First-principles data

TaNbAu2 (Cmm2) by r2SCAN meta-GGA -> Bader partial charge averaged over Ta sites 0.47 e, Bader partial charge averaged over Nb sites 0.58 e, Bader partial charge averaged over Au sites -0.53 e
ScFeBC (P4/nmm) by r2SCAN meta-GGA -> Bader partial charge averaged over Sc sites 1.79 e, Bader partial charge averaged over Fe sites 0.15 e, Bader partial charge averaged over B sites 0.30 e, Bader partial charge averaged over C sites -2.24 e
Ba2TiTaO6 (Immm) by r²SCAN+U -> Bader partial charge averaged over Ba sites 1.58 e, Bader partial charge averaged over Ti sites 2.09 e, Bader partial charge averaged over Ta sites 2.94 e, Bader partial charge averaged over O sites -1.36 e
U5O12Cl (Pmma) by r²SCAN+U -> Bader partial charge averaged over U sites 2.90 e, Bader partial charge averaged over O sites -1.15 e, Bader partial charge averaged over Cl sites -0.69 e
Sc3AgC (Imma) by r2SCAN meta-GGA -> Bader partial charge averaged over Sc sites 1.57 e, Bader partial charge averaged over Ag sites -2.31 e, Bader partial charge averaged over C sites -2.38 e
Hf5Fe4Ni (P4/mmm) by r2SCAN meta-GGA -> Bader partial charge averaged over Hf sites 1.30 e, Bader partial charge averaged over Fe sites -1.29 e, Bader partial charge averaged over Ni sites -1.33 e
Fr3PaSe8 (I-42m) by r²SCAN+rVV10 -> Bader partial charge averaged over Fr sites 0.82 e, Bader partial charge averaged over Pa sites 2.12 e, Bader partial charge averaged over Se sites -0.57 e
Ba3Au4Si4 (C2/m) by r2SCAN meta-GGA -> Bader partial charge averaged over Ba sites 1.30 e, Bader partial charge averaged over Au sites -0.94 e, Bader partial charge averaged over Si sites -0.03 e